DFT results

HSE06 on r²SCAN geometries predicts that an O atom (bonded to 1 In and 2 Ga; 2.97 Å from the defect) at an O vacancy holding two H (charge +2; as one H on metal and a hydroxyl; the missing O was bonded to 1 In and 2 Ga; nearest metals Ga at 1.7 Å, In at 2.2 Å, Ga at 2.5 Å, Zn at 3.0 Å and Ga at 3.5 Å) in low-density non-crystalline InGaZnO₄ (mass density 5.53 g/cm³) (remark: such values missed their lab check; a learned potential made the glass) has a ¹⁷O quadrupolar coupling constant C_Q of 3.96 MHz.